Computed values

With GW (G0W0 from PBE), we obtain for CsPbCl3 (cesium lead chloride) (R3m, rhombohedral) (ε_biax = +0.5% in the (0001) plane) a calculated direct gap E_g,dir of 3.178 eV.